Simulation summary

Formula, System, Functional, Remark, Net Ru growth per cycle (200 °C) [atoms/nm²]
thermal atomic layer deposition of ruthenium from Ru(acac)2(CO)2 and O2 on the Ru(10-15) surface, "doses: 10 Pa for 2 s then 100 Pa for 10 s, with 5 s purges, acac: acetylacetonate", a mean-field microkinetic model on rev-vdW-DF2 (worse than guessing on published processes), "this model missed its lab check; every site acts as a step edge in the model; the model has no sink for the precursor's carbon, so any that stays limits growth; saturation is unsure, as dense layers rebuild the surface; self-limited growth", 2.2